DFT results

r²SCAN run on tetragonal RbAgF3 [I4/mcm] finished: absorption of a small sphere in water (400 to 700 nm) = 17 μm²/μm³, absorption of a small sphere in water (700 to 1350 nm) = 51 μm²/μm³